Simulation summary

MgZnO2 (#187), -3% biaxial strain in (0001), no Poisson relaxation by CHGNet 0.3.0 (machine-learned potential) → strain-induced change in total energy 21.28 meV per atom, average in-plane normal stress (+ tensile, − compressive) -10.90 GPa
carbon (#227), +0.8% (001) biaxial strain by PET-OMAD-S (machine-learned potential) → strain-induced change in total energy 2.277 meV per atom, average in-plane normal stress (+ tensile, − compressive) 8.168 GPa
AlBN2 (#115), +4.5% (001) biaxial strain by LDA → strain-induced change in total energy 46.70 meV per atom, average in-plane normal stress (+ tensile, − compressive) 19.57 GPa
SiGe (#187), -3.6% (10-10) biaxial strain by r²SCAN → strain-induced change in total energy 38.29 meV per atom, average in-plane normal stress (+ tensile, − compressive) -8.166 GPa